Calculations on the (100) surface of YCo2BGe (I4mm) (5.6 Å film) with HSE12 yield a density of states within about 0.2 eV of the Fermi level of 0.310 states/eV per atom. Calculations on Pd₂InGa(101̄0) (P6₃/mmc, #194) (10.8-Å-thick slab) with r²SCAN yield a density of states within about 0.2 eV of the Fermi level of 0.361 states/eV per atom. Calculations on FeW₃(110) (Fm3̄m, #225) (8.7-Å-thick slab) with r2SCAN+rVV10 yield a density of states within about 0.2 eV of the Fermi level of 0.850 states/eV per atom, a spin polarisation near the Fermi level of 4.60 % and a largest spin moment on one atom of 2.611 μB. Calculations on full-Heusler HfNi₂Sn(110) (Fm3̄m, #225) (11.0-Å-thick slab) with r²SCAN yield a density of states within about 0.2 eV of the Fermi level of 0.686 states/eV per atom.